First-principles data

| Compound | System | Method | Mean bond length ⟨r⟩ of the stretching bonds [angstrom] |
|---|---|---|---|
| SiO2(101) (α-cristobalite, 4.9 single silanols/nm²) | band of the Si-O stretch of OH bonded to Si (mixed with the motion of the slab's own bonds; the higher in wavenumber of 2 such; 2 modes per cell) at the reacting site before the step O-HfCl3* + glycol → O-HfCl2(OCH2CH2OH)* + HCl (earlier: HfCl4 binds at O-H and loses Cl as HCl), cell area 1.6 nm² | rev-vdW-DF2 | 1.629 |